First-principles data

Compound  Symmetry  Case  Method  Remark  Result
single Zn adatom on freestanding single-layer h-BN with an N-centred tetravacancy (central N and its three neighbours removed)  -  -  RPBE on r²SCAN+rVV10 geometries  the same calculation in r2SCAN+rVV10 missed its lab check  binding energy at the most stable site, relative to the free atom (positive = bound) 2.04 eV; ΔE_min (ref. adatom on pristine sheet) -2.14 eV
second transition state in the aqueous cleavage of the Si-Si bond of Si(BH3⁻)(SiH3)(OH)-SiH3 (a cluster model of silicon with boron) by F⁻  -  3 further explicit waters, etchant at 1 mol/L, direct path with no adduct; at this point: H transfer  ωB97M-V/SMD//B3LYP-D4  continuum solvation is poor at so high a charge  IAO charge on the central Si atom 1.22 e; leaving-silicon IAO charge -0.01 e
monoclinic ZrO2  P21/c  point defect La_Zr, charge 0, spin 1/2, about C1 symmetry, nucleus: O with 2 Zr at 2.05 to 2.12 Å, 1 O at 2.10 Å and 1 La at 2.37 Å, with the most spin  PBEsol on HSE06 geometries  a lower, rearranged state exists  ¹⁷O A_iso -35.9 MHz; uniaxial hyperfine constant b of the oxygen-17 nucleus (A∥ = a + 2b) -67.0 MHz; quadrupolar coupling constant χ of oxygen-17 -6.41 MHz; atomic spin population (Voronoi partitioning) 0.421 electrons
quartz (SiO2)  P3221  P_Si-H_i complex, charge +1, spin 1/2, about C1 symmetry, nucleus: P with 3 O at 1.51 to 1.55 Å, part of the defect and with the most spin  PBEsol on HSE06 geometries  this charge is never the stable one  atomic spin population (Voronoi partitioning) 0.567 electrons
C adatom defect in free-standing monolayer MoTe2 (2H phase)  -  -  rev-vdW-DF2  the same atoms are lower as another defect; not checked against measurements  formation energy when neutral (from graphite) 4.76 eV
IrAl  Pm-3m  point defect N_i, in 1 bar NH3 + 1 bar H2, provided no compound precipitates  r²SCAN+rVV10 on rescaled r²SCAN geometries  not checked against measurements; the real crystal is probably full of vacancies, unlike this ideal one  log₁₀ solubility of N (N/host atomic ratio) at 100 °C -51.1; log₁₀ solubility of N (N/host atomic ratio) at 400 °C -27.4; log₁₀ solubility of N (N/host atomic ratio) at 800 °C -16.2
gas-phase dissociative ionization e⁻ + Ru(chd)(CO)3 → Ru(chd)(CO)2 + CO⁺ + 2 e⁻  -  chd: 1,3-cyclohexadiene  B2GP-PLYP-D3(BJ)//ωB97X-D3(BJ)  not checked against measurements  thermochemical onset at 0 K 15.85 eV
Al2O3(1-102) (α phase, hydroxylated, terminal OH: 4.1 nm⁻², bridging OH: 4.1 nm⁻²)  -  surface Al atom (bonded to 6 O; 1.5 Å below the surface's top heavy atom; one of 5 alike)  PBEsol ΔSCF on r²SCAN+rVV10 geometries  its calibration, in a metal, may not carry over  binding energy E_b of the aluminum 2p3/2 level with respect to the vacuum level on a scale anchored to one measured peak 78.90 eV
gaseous RuMeF3  -  name: trifluoro(methyl)ruthenium  ωB97M-V//ωB97X-D3(BJ)  not checked against measurements; a ground state's spin is unsure; spin-contaminated; lacks the spin-orbit correction  adiabatic ionisation potential (AIP) for forming the rearranged cation 9.72 eV
gas-phase reaction Ni(CH2CHCH2)2 + HCl → Ni(CH2CHCH2)Cl + CH3CHCH2  -  -  transition-state theory with Eckart tunneling on PBE0-D3(BJ)//ωB97X-D3(BJ)  the same calculation in ωB97M-V missed its lab check on rates  log10 of the bimolecular rate constant in cm³/(molecule·s) at 100 °C (high-pressure limit) -16.9; log10 of the bimolecular rate constant in cm³/(molecule·s) at 200 °C (high-pressure limit) -16.1; log10 of the bimolecular rate constant in cm³/(molecule·s) at 300 °C (high-pressure limit) -15.5; log10 of the bimolecular rate constant in cm³/(molecule·s) at 400 °C (high-pressure limit) -15.0
amorphous-phase InGaZnO4  -  In atom (bonded to 6 O; 3.96 Å from the defect) at an O vacancy holding one H (charge -1; as H on metal; the missing O was bonded to 1 In, 1 Ga and 1 Zn; nearest metals Ga at 1.4 Å, In at 1.7 Å, Zn at 2.2 Å, Zn at 3.3 Å and In at 3.5 Å)  LAK on r²SCAN geometries  such values missed their lab check, which had only other elements; a learned potential made the glass; metals trap two of the electrons, and in HSE06 such forms are almost never as stable as charge +1  ¹¹⁵In quadrupolar coupling constant C_Q -144 MHz
Mo native oxide, modeled as a-MoO3 with 4.1 OH/nm²  -  reaction [C6H6N]* + Hf(NMe2)4 → NMe2* + [C6H6N]Hf(NMe2)3 (Hf(NMe2)4 = tetrakis(dimethylamido)hafnium) at a full inhibitor layer of aniline (bound by aniline + OH* → C6H6N* + H2O; 2.7 per nm²), lateral cell area: 1.46 nm²  HSE06-D3(BJ)//r²SCAN+rVV10  not checked against measurements; a structure isn't fully relaxed; one patch of a glass that a learned potential made  ΔE_r for forming the adsorbed products from the non-interacting reactants -1.21 eV
intermediate of the gas-phase ligand exchange Co(acac)2 + BH3 → CoH(acac) + BH2OC(CH3)(CHC(CH3)(O))  -  quartet, with both the old and the new bonds; acac: acetylacetonate  PW6B95-D3(BJ)//ωB97X-D3(BJ)  not checked against measurements  relative enthalpy at 298 K (vs. separated reactants) -87.0 kJ mol⁻¹
gas-phase dissociative ionization e⁻ + SnEtCl3 → SnEtCl2 + Cl⁺ + 2 e⁻  -  -  r²SCAN-D4//ωB97X-D3(BJ)  not checked against measurements  thermochemical onset at 0 K 16.68 eV
Rh  Fm-3m  loosely packed step along the [11-2] direction on the (111) facet, unreconstructed monatomic step, vicinal (132) surface, terrace width 5.3 Å, Rh atom with coordination number 6 (cutoff 3.20 Å)  GGA-PBEsol  -  displacement u_⊥ from the bulk lattice site (normal to the vicinal plane, positive outwards) -0.16 angstrom; average relative bond-length change Δd/d_bulk -2.8 %; occupied d-band center relative to the Fermi level -2.22 eV
Al(CH3)3 on Ru(0001) with 13.8 preadsorbed Al atoms per nm²  -  simulation cell of 1.02 nm² in the surface plane  r²SCAN+rVV10//rev-vdW-DF2  the same calculation in rev-vdW-DF2 missed its lab check on clean surfaces; an adsorbed state may be short-lived; it binds differently on the clean surface  shift in adsorption energy vs. the clean surface (positive if weaker) 1.73 eV
a shorted capacitor of tetragonal (P4mm) PbZr0.5Ti0.5O3 (001) between Ag(001) electrodes  -  17 cation planes thick, ending in PbO, ordered alloy, fcc Ag strained to fit the film, single domain  LDA on r²SCAN+rVV10 geometries  the same calculation in r2SCAN+rVV10 missed its lab check; an interface reacted; includes any change in the interface's bonding  n-type Schottky barrier for P away from the electrode relative to P toward it 0.36 eV
α-Zr  -  r²SCAN geometry  r²SCAN + SOC + Boltzmann transport with a constant relaxation time  the same calculation in r2SCAN missed its lab check on Hall coefficients for a constant mean free path  weak-field ordinary Hall coefficient at 295 K with the magnetic field along the a axis -1.79 ×10⁻¹⁰ m³/C; low-field ordinary Hall coefficient R_H at 295 K for B ∥ c 3.00 ×10⁻¹⁰ m³/C; 295 K ordinary Hall coeff. (low field, avg. over directions, − for electrons, + for holes) -0.197 ×10⁻¹⁰ m³/C
gas-phase dissociation BH2(NHMe)⁺ → BH2⁺ + NHMe  -  -  ωB97M-V//ωB97X-D3(BJ)  not checked against measurements  dissociation energy D_0 4.34 eV
β-Si3N4  P63/m  S on N's site, charge -2, spin 1/2, on the N site with 3 Si at a mean 1.74 Å, about C1 symmetry, nucleus: Si with 4 N at 1.70 to 1.75 Å, 5.49 Å from the atom with the most spin  r²SCAN on HSE06 geometries  this charge is never the stable one; the isotropic part lacks core polarization  Fermi-contact hyperfine coupling a for silicon-29 -22.4 MHz; anisotropic HF interaction constant b for ²⁹Si (defined by A∥ = a + 2b) -1.21 MHz
RuAl  Pm-3m  under uniaxial tension along [221], all other stress components relaxed  r²SCAN  run without spin, though a magnetic state lies lower at the highest stress; past the first instability in r2SCAN  Ru-Al bond length (most elongated bond of this type) under a tensile strain of 15% 2.955 angstrom; Ru-Al bond length (most elongated bond of this type) under a tensile strain of 17.5% 3.025 angstrom; Ru-Al bond length (most elongated bond of this type) under a tensile strain of 20% 3.098 angstrom; Ru-Al bond length (most elongated bond of this type) under a tensile strain of 22.5% 3.172 angstrom
bare Ge(100), with buckled dimers (p(2×2))  -  N atom (bonded to 2 H and C, and to Ge of the surface) of intact adsorbed aniline, coverage 0.78 per nm²  r²SCAN on r²SCAN+rVV10 geometries  -  initial-state Bader charge of N (no core hole) -1.29 e; final-state Bader charge of N, including the core-hole charge -1.29 e; number of electrons gained by the adsorbate on core-hole formation from Bader analysis, which overestimates the charge transfer 0.29
electron-impact ion-pair formation from gas-phase YCl3(PH3) producing YCl3⁻ and PH3⁺  -  -  B2GP-PLYP-D3(BJ)//ωB97X-D3(BJ)  not checked against measurements  thermochemical onset at 0 K 9.13 eV
the reaction CHNH* → CNH* + H* on Si-terminated tetragonal MoSi2(112)  -  -  rev-vdW-DF2  -  C-H bond length in the transition state (breaking bond) 1.69 angstrom; modulus of the imaginary harmonic frequency of the transition structure on a rigid slab 774 1/cm; q_ads(TS), net Bader charge -1.79 e; ΔZPE‡ (forward) -0.14 eV